With DFT-PBEsol, we obtain for Ag<sub>5</sub>CuSb<sub>2</sub> in Pm an average distance from the Sb site to its 12 nearest neighbors of 2.957 Å.